DFT results

## HgZnCr2O8 [No. 6]
G₀W₀@r²SCAN (with r²SCAN's spin-orbit coupling added) results
computed least direct gap by G0W0 with spin-orbit coupling: 3.42 eV
computed excess of the least direct gap over the band gap by G0W0 with spin-orbit coupling: 0.10 eV